Computed values

formula; symmetry; system; theory; result
Au3Zn2; R-3m; -; PET-MAD-S 1.6 (machine-learned potential); lowest ω_opt(Γ) (< 0 if imaginary) 28.76 cm⁻¹
HgMgSeTe; R3m, no. 160; -4.5% [1-100] uniaxial strain, lateral dimensions fixed; r2SCAN meta-GGA; lowest ω_opt(Γ) (< 0 if imaginary) 26.57 cm⁻¹
Be4TeO7; F-43m; at 3 GPa; GGA-PBEsol; "lowest ω_opt(Γ) (< 0 if imaginary) 154.9 cm⁻¹; average high-frequency dielectric constant 3.360; mean long-wavelength refractive index 1.833; birefringence n∥ − n⊥ relative to the optic axis 0.000"
GaB₂N₃; Imm2, no. 44; -; PET-OMAD-S (machine-learned potential); lowest ω_opt(Γ) (< 0 if imaginary) 283.5 cm⁻¹
ordered InSe₀.₅S₀.₅; P2₁/m, no. 11; -; PET-OMAD-S+D3(BJ) (machine-learned potential); lowest ω_opt(Γ) (< 0 if imaginary) 31.56 cm⁻¹
ordered Al₀.₇₅In₀.₂₅P; P-43m, no. 215; uniaxially strained by -1% along [001]; PBE+D3(BJ); lowest ω_opt(Γ) (< 0 if imaginary) 89.48 cm⁻¹
scandium manganese aluminum arsenide ScMn₂AlAs; I4mm, no. 107; -; SevenNet-0 (machine-learned potential); lowest ω_opt(Γ) (< 0 if imaginary) 77.18 cm⁻¹
yttrium scandium gallium nitride Y₂Sc₅GaN₈; P4/mmm, no. 123; +2% biaxial strain in (001), no Poisson relaxation; GGA-PBEsol; lowest ω_opt(Γ) (< 0 if imaginary) -173.4 cm⁻¹
Al₂B₂N₃As; P-6m2, no. 187; -; rVV10; lowest ω_opt(Γ) (< 0 if imaginary) -447.8 cm⁻¹
HfSiTe; -; atomically thin sheet, strained +2% along both in-plane axes; r2SCAN meta-GGA; lowest ω_opt(Γ) (< 0 if imaginary) 57.79 cm⁻¹
AlIn₃As₃Sb; R3m, no. 160; -; PET-OMat-S (machine-learned potential); lowest ω_opt(Γ) (< 0 if imaginary) 31.53 cm⁻¹
InBNAs; P3m1, no. 156; -; DFT-LDA; lowest ω_opt(Γ) (< 0 if imaginary) 94.98 cm⁻¹
ZrNiSi2; Pmm2; -; PET-OMat-S (machine-learned potential); lowest ω_opt(Γ) (< 0 if imaginary) -49.66 cm⁻¹
LiBS2; I-42d; -; PET-OMat-S+D3(BJ) (machine-learned potential); lowest ω_opt(Γ) (< 0 if imaginary) 147.1 cm⁻¹
ordered Cs₀.₅K₀.₅; Pm-3m, no. 221; biaxially strained by -2% in the (001) plane; r2SCAN meta-GGA; lowest ω_opt(Γ) (< 0 if imaginary) 51.89 cm⁻¹
intermetallic NbMo₂; P-3m1, no. 164; biaxially strained by +2.4% in the (0001) plane; r2SCAN meta-GGA; lowest ω_opt(Γ) (< 0 if imaginary) 185.1 cm⁻¹